Simulation summary

At the r2SCAN+rVV10 level, Na2LiBiI6 in R3, rhombohedral shows a Bader partial charge averaged over Na sites of 0.86 e, a Bader partial charge averaged over Li sites of 0.91 e, a Bader partial charge averaged over Bi sites of 1.20 e and a Bader partial charge averaged over I sites of -0.64 e.

At the r2SCAN+rVV10 level, C6H6BIO2 in P-1, triclinic shows a Bader partial charge averaged over C sites of -0.17 e, a Bader partial charge averaged over H sites of 0.26 e, a Bader partial charge averaged over B sites of 2.30 e, a Bader partial charge averaged over O sites of -1.45 e and a Bader partial charge averaged over I sites of 0.07 e.

At the DFT (r2SCAN) level, Mg2NbPd9 in P4/mmm shows a Bader partial charge averaged over Mg sites of 1.61 e, a Bader partial charge averaged over Nb sites of 1.55 e and a Bader partial charge averaged over Pd sites of -0.53 e.

At the r2SCAN+rVV10 level, Ca2Bi2Se5 in P-3m1, trigonal shows a Bader partial charge averaged over Ca sites of 1.49 e, a Bader partial charge averaged over Bi sites of 1.14 e and a Bader partial charge averaged over Se sites of -1.05 e.

At the DFT (r2SCAN) level, Zr5TiAu2 in P-4m2, tetragonal shows a Bader partial charge averaged over Zr sites of 0.80 e, a Bader partial charge averaged over Ti sites of 0.78 e and a Bader partial charge averaged over Au sites of -2.39 e.

At the r2SCAN+rVV10 level, C14H9CuNO5 in P21 shows a Bader partial charge averaged over N sites of -1.30 e, a Bader partial charge averaged over H sites of 0.09 e, a Bader partial charge averaged over Cu sites of 1.27 e, a Bader partial charge averaged over C sites of 0.38 e and a Bader partial charge averaged over O sites of -1.22 e.

At the r2SCAN+U level, Cs2CeNp3O12 in R-3m, rhombohedral shows a Bader partial charge averaged over Cs sites of 0.93 e, a Bader partial charge averaged over Ce sites of 2.46 e, a Bader partial charge averaged over Np sites of 2.87 e and a Bader partial charge averaged over O sites of -1.08 e.

According to r2SCAN+rVV10, AuScSnTe3 in P2_1/m, monoclinic has a Bader partial charge averaged over Au sites of -0.37 e, a Bader partial charge averaged over Sc sites of 1.67 e, a Bader partial charge averaged over Sn sites of 0.77 e and a Bader partial charge averaged over Te sites of -0.69 e.

According to DFT (r2SCAN), Mg2Zn in P-62m, hexagonal has a Bader partial charge averaged over Mg sites of 1.41 e and a Bader partial charge averaged over Zn sites of -2.81 e.

At the DFT (r2SCAN) level, Sr2MgZn2 in P4/mbm, tetragonal shows a Bader partial charge averaged over Sr sites of 1.26 e, a Bader partial charge averaged over Mg sites of 0.10 e and a Bader partial charge averaged over Zn sites of -1.32 e.

At the DFT (r2SCAN) level, La2AgC2 in C2/c shows a Bader partial charge averaged over La sites of 1.60 e, a Bader partial charge averaged over Ag sites of -0.98 e and a Bader partial charge averaged over C sites of -1.11 e.

At the DFT (r2SCAN) level, La5Rh2Pd2 in Cmce shows a Bader partial charge averaged over La sites of 1.26 e, a Bader partial charge averaged over Rh sites of -1.61 e and a Bader partial charge averaged over Pd sites of -1.53 e.

According to DFT (r2SCAN), La2NHTe in I-4m2, tetragonal has a Bader partial charge averaged over La sites of 1.81 e, a Bader partial charge averaged over N sites of -1.68 e, a Bader partial charge averaged over H sites of -0.64 e and a Bader partial charge averaged over Te sites of -1.29 e.

At the DFT (r2SCAN) level, La8RuAu2 in C2/m shows a Bader partial charge averaged over La sites of 0.75 e, a Bader partial charge averaged over Ru sites of -1.99 e and a Bader partial charge averaged over Au sites of -2.02 e.

At the DFT (r2SCAN) level, Li2Sr2Nb4O13 in I4/mmm, tetragonal shows a Bader partial charge averaged over Li sites of 0.91 e, a Bader partial charge averaged over Sr sites of 1.64 e, a Bader partial charge averaged over Nb sites of 2.90 e and a Bader partial charge averaged over O sites of -1.29 e.

At the r2SCAN+rVV10 level, meridianiite (MgSO4·11H2O) shows a Bader partial charge averaged over Mg sites of 1.78 e, a Bader partial charge averaged over H sites of 0.64 e, a Bader partial charge averaged over S sites of 4.08 e and a Bader partial charge averaged over O sites of -1.32 e.